DFT results

At the r2SCAN level, a EuFCl(100) slab (P4/nmm, tetragonal) (slab thickness = 10.1 Å) shows an electron affinity (EA) of 1.33 eV.